Simulation summary

MgSiAsP [I212121] by r2SCAN + spin-orbit coupling -> σ/τ (undoped, 900 K) 0.00038 ×10¹⁸ per Ω m s
Zn2SnSiAs4 [I-4] by r2SCAN + spin-orbit coupling (remark: The undoped crystal's own electrons and holes change the coefficient by 10 μV/K or more up to 10¹⁸ per cm³ at 900 K, and the second set's often at heavier doping and lower temperature too. Those values hang on the gap, and on giving electrons and holes the same relaxation time. r2SCAN usually makes a gap too narrow. HSE06 gives these bands a gap of 1.31 eV) -> σaa/τ at zero doping and T = 600 K 0.00061 ×10¹⁸ per Ω m s, σaa/τ at zero doping and T = 900 K 0.022 ×10¹⁸ per Ω m s, c-axis electrical conductivity per relaxation time σ/τ of the undoped material at 600 K 0.00048 ×10¹⁸ per Ω m s, c-axis electrical conductivity per relaxation time σ/τ of the undoped material at 900 K 0.018 ×10¹⁸ per Ω m s